Calculated properties

r²SCAN+rVV10 predicts that a bilayer of GaSe-type Ga2SSe (S-Ga-Ga-Se from the bottom) on ZrS2 midway between AbC AbbA and AbC BccB stacking (anion positions in capital letters, lowest plane first, strained to remove the lattice mismatch) (remark: not checked against measurements) has an energy relative to AbC AbbA stacking of 20.24 meV per unit cell, a van der Waals gap (distance between facing atomic planes) of 3.203 Å and an electrostatic potential of the top vacuum region relative to the bottom one of 266.2 mV. rev-vdW-DF2 gives a bilayer of GaSe-type Ga2SeTe (Te-Ga-Ga-Se from the bottom) on ZrSe2 midway between AbC AbbA and AbC BccB stacking (anion positions in capital letters, lowest plane first, strained to remove the lattice mismatch) (remark: not checked against measurements; rough, as the gap is nearly or fully closed; sensitive to the choice of valence shells) an energy relative to AbC AbbA stacking of 25.40 meV per unit cell and a van der Waals gap (distance between facing atomic planes) of 3.339 Å. HSE06-D3(BJ) on r²SCAN+rVV10 geometries predicts that a bilayer of GaSe-type GaInSe2 (Se-In-Ga-Se from the bottom) on SnSe2 in AbC BccB stacking (anion positions in capital letters, lowest plane first, strained to remove the lattice mismatch) (remark: not checked against measurements; sensitive to the layer spacing, which this method didn't relax) has an energy relative to AbC AbbA stacking of 6.09 meV per unit cell. rev-vdW-DF2 gives a bilayer of GaSe-type GaInSe2 (Se-In-Ga-Se from the bottom) on ZrSe2 midway between AbC AbbA and AbC BccB stacking (sites lettered from the bottom, anions in capitals, strained to a common lattice) (remark: not checked against measurements; sensitive to the choice of valence shells) an energy relative to AbC AbbA stacking of 23.27 meV per unit cell and a van der Waals gap (distance between facing atomic planes) of 3.170 Å.